1. β-Ga2O3, Li_Ga–N_O complex, charge +1, spin 1, on the Ga site with 4 O at a mean 1.84 Å and the O site with 3 Ga at a mean 1.91 Å, about C1 symmetry, nucleus: Li with 3 O at 1.76 to 1.92 Å and 1 N at 2.36 Å, part of the defect, 2.36 Å from the atom with the most spin: HSE06 smallest-magnitude principal component of the ⁷Li HFC tensor -0.18 MHz, intermediate-magnitude principal component of the ⁷Li HFC tensor -1.05 MHz, largest-magnitude principal value of the ⁷Li hyperfine tensor 5.44 MHz